First-principles data

formula  symmetry  system  method  remark  result
Y3AgCu2  P4/mmm  -  LDA  -  density of states within about 0.2 eV of the Fermi level 0.587 states/eV per atom
La3 N1 Zn1  R3̄c, rhombohedral  (112̄0) surface, 7.0-Å-thick slab  r2SCAN  -  density of states within about 0.2 eV of the Fermi level 0.674 states/eV per atom
Cr1 W1  Pm3̄m, cubic  (110) surface, 10.6-Å-thick slab  PBEsol  -  density of states within about 0.2 eV of the Fermi level 0.906 states/eV per atom
Ag1 Au4 Ni1  P4/mmm, tetragonal  -  HSE06  -  density of states within about 0.2 eV of the Fermi level 0.282 states/eV per atom
La2 Mg3 Zn3  R3m, rhombohedral  (112̄0) surface, 12.5-Å-thick slab  r2SCAN  -  density of states within about 0.2 eV of the Fermi level 0.581 states/eV per atom
Pd1 Sn2 Sr1 Zn1  -  thin (100)-oriented layer, about 9 Å thick, orientation given in the ordered crystal's axes, with nickel in place of the outermost palladium  PBEsol  -  density of states within about 0.2 eV of the Fermi level 0.555 states/eV per atom
Ag3 Cu1  P4/mmm, tetragonal  -  PBEsol  -  density of states within about 0.2 eV of the Fermi level 0.275 states/eV per atom; mean Fermi velocity 10.13 10⁵ m/s
L21 HfPd₂Sn  -  (110) surface, 11.5-Å-thick slab  HISS  -  density of states within about 0.2 eV of the Fermi level 0.351 states/eV per atom
Al5 Co4 Mn1  P4/mmm, tetragonal  -  HSE06  -  density of states within about 0.2 eV of the Fermi level 0.341 states/eV per atom; spin polarisation near the Fermi level -3.94 %; largest spin moment on one atom 3.501 μB
Ag1 Ge3 Sr1  I4mm, tetragonal  -  PBEsol+D3(BJ)  -  density of states within about 0.2 eV of the Fermi level 0.280 states/eV per atom
Al1 Cu7  R3̄m, rhombohedral  -  PBEsol  -  density of states within about 0.2 eV of the Fermi level 0.310 states/eV per atom
Mg4HfAg5  P4/mmm  -  WC  -  density of states within about 0.2 eV of the Fermi level 0.459 states/eV per atom
Mg3ZnGa4  Immm  (100) surface, 6.0 Å film  r2SCAN  -  density of states within about 0.2 eV of the Fermi level 0.366 states/eV per atom
Ni3Ge  I4/mmm  (100) surface, 3.6 Å film  r2SCAN  doubtful  density of states within about 0.2 eV of the Fermi level 1.090 states/eV per atom
LaNiCuSi2  -  (100) film, about 8 Å thick (on the ordered crystal's own axes), with Au for the outermost Cu  PBEsol  -  density of states within about 0.2 eV of the Fermi level 0.625 states/eV per atom
VPd2Ag  P4/mmm  -  rVV10  -  density of states within about 0.2 eV of the Fermi level 0.958 states/eV per atom; mean Fermi velocity 3.292 10⁵ m/s
Co1 La1 Sr1  Cmcm, orthorhombic  -  vdW-DF2  doubtful: it relaxed to a cell whose proportions differ from the given one's by over 8%  density of states within about 0.2 eV of the Fermi level 1.204 states/eV per atom
Np  P4/nmm, tetragonal  (100) surface, 4.6-Å-thick slab  PBEsol  -  density of states within about 0.2 eV of the Fermi level 3.812 states/eV per atom
B1 Ca1 Si1  P6̄m2, hexagonal  (112̄0) surface, 8.8-Å-thick slab  PBEsol  doubtful  density of states within about 0.2 eV of the Fermi level 0.387 states/eV per atom
Ag7 Al1  I4/mmm, tetragonal  (100) surface, 4.0-Å-thick slab  r2SCAN+SOC  -  density of states within about 0.2 eV of the Fermi level 0.322 states/eV per atom
Au1 La2 Rh2  Cmmm, orthorhombic  -  MGGAC  -  density of states within about 0.2 eV of the Fermi level 0.655 states/eV per atom
ZrTi2C3  I4/mmm  (110) surface, 6.7 Å film  BEEF-vdW  -  density of states within about 0.2 eV of the Fermi level 0.216 states/eV per atom
P2 Y1 Zr1  R3̄m, rhombohedral  (112̄0) surface, 13.3-Å-thick slab  r2SCAN+SOC  -  density of states within about 0.2 eV of the Fermi level 0.436 states/eV per atom
Hf1 Ir2 Y1  P4/mmm, tetragonal  (110) surface, 6.8-Å-thick slab  LDA  -  density of states within about 0.2 eV of the Fermi level 0.559 states/eV per atom